Computed values

B2CoNi in Amm2, pressure: 8 GPa
functional: optB88-vdW
density of states within about 0.2 eV of the Fermi level: 0.508 states/eV per atom
mean Fermi velocity: 3.334 10⁵ m/s